Calculated properties

Formula  Symmetry  System  Method  Remark  Result
monoclinic indium gallium telluride (In3GaTe4)  #6  2D sheet, 1 layer  r²SCAN+D3(BJ)  -  hole effective mass mh* harmonically averaged over directions 3.054 m_e
tetragonal InAl2PAs2  #119  -  DFT (PBEsol)  -  hole effective mass mh* harmonically averaged over directions 0.201 m_e; G_VRH 35.79 GPa; E_Hill 91.91 GPa; elastic constant C11 127.5 GPa; elastic constant C12 32.36 GPa
rhombohedral lithium tantalum niobium oxide (Li2TaNbO6)  #146  -  DFT-LDA  -  hole effective mass mh* harmonically averaged over directions 1.725 m_e
triclinic lanthanum scandium indium oxide (La4ScIn3O12)  #2  -  DFT (PBEsol)  doubtful  hole effective mass mh* harmonically averaged over directions 1.528 m_e
trigonal indium gallium selenide (InGaSe2)  #164  2D sheet, 3 layers  PBE+D3(BJ)  -  hole effective mass mh* harmonically averaged over directions 1.601 m_e
monoclinic strontium aluminum indium sulfide (Sr2AlIn3S8)  #6  -  DFT (PBE)  doubtful  hole effective mass mh* harmonically averaged over directions 0.973 m_e
trigonal magnesium cadmium chloride (MgCd2Cl6)  #162  2D sheet, 3 layers  r²SCAN+D3(BJ)  doubtful  hole effective mass mh* harmonically averaged over directions 1.330 m_e
monoclinic Sb4Ga2Se6Te3  #8  2D sheet, 1 layer  PBE+D3(BJ)  -  hole effective mass mh* harmonically averaged over directions 0.525 m_e
monoclinic scandium copper indium oxide (ScCu2InO4)  #12  -  MS2  doubtful  hole effective mass mh* harmonically averaged over directions 3.380 m_e
tetragonal LaYO2H2  #129  -  PW91  doubtful  hole effective mass mh* harmonically averaged over directions 0.910 m_e
CdI2-type SnSe2  -  -  PBE+D3(BJ)  -  hole effective mass mh* harmonically averaged over directions 0.551 m_e
monoclinic Sn2Ge6SeS7  #8  -  rev-vdW-DF2  -  hole effective mass mh* harmonically averaged over directions 0.488 m_e; ΔH_mix relative to SnGe3Se4 (Pm) and SnGe3S4 (Pm) 2.060 meV atom⁻¹
monoclinic Cd4SeS2Te  #6  -  DFT (PBE)  doubtful  hole effective mass mh* harmonically averaged over directions 0.500 m_e
rhombohedral Rb4MoSeS3  #160  -  DFT (PBE)  -  hole effective mass mh* harmonically averaged over directions 2.503 m_e; maximum atom-resolved spin moment 1.405 Bohr magnetons; ΔH_mix relative to Rb4MoS4 (P-43m) and Rb4MoSe4 (P-43m) 0.290 meV atom⁻¹
monoclinic SnGeSe4  #12  -  r2SCAN meta-GGA  doubtful: the gap is so narrow that the bands may be inverted  hole effective mass mh* harmonically averaged over directions 0.632 m_e
monoclinic In5GaSe5S  #8  2D sheet, 2 layers  DFT-LDA  -  hole effective mass mh* harmonically averaged over directions 2.255 m_e
Cu2InAlO4  P-3m1  -  r2SCAN meta-GGA  doubtful  hole effective mass mh* harmonically averaged over directions 3.374 m_e
cubic calcium zirconium titanium oxide (Ca2ZrTiO6)  #225  -  DFT (PBEsol)  doubtful  hole effective mass mh* harmonically averaged over directions 1.209 m_e
GaAl3B2AsP5  Cm  -  DFT (PBE)  -  hole effective mass mh* harmonically averaged over directions 0.332 m_e; ΔH_mix relative to GaAl3B2P6 (Cm) and GaAl3B2As6 (Cm) -6.441 meV atom⁻¹
CsKGe2I6  R3m  -  WC  -  hole effective mass mh* harmonically averaged over directions 0.098 m_e
monoclinic SO6I2  #15  -  PBE+D3(BJ)  doubtful  hole effective mass mh* harmonically averaged over directions 1.144 m_e
monoclinic zirconium chloride (ZrCl4)  #13  -  r²SCAN+D3(BJ)  doubtful  hole effective mass mh* harmonically averaged over directions 1.811 m_e
tetragonal Mg2SiGeP4  #82  -  r2SCAN meta-GGA  -  hole effective mass mh* harmonically averaged over directions 0.360 m_e; G_VRH 36.78 GPa; E_Hill 95.00 GPa; ΔH_mix relative to MgSiP2 (I-42d) and MgGeP2 (I-42d) -0.495 meV atom⁻¹; νH 0.291; polycrystalline P-wave velocity 6.862 km s⁻¹
tetragonal HfZrSiGeO8  #119  -  DFT (PBEsol)  -  hole effective mass mh* harmonically averaged over directions 2.774 m_e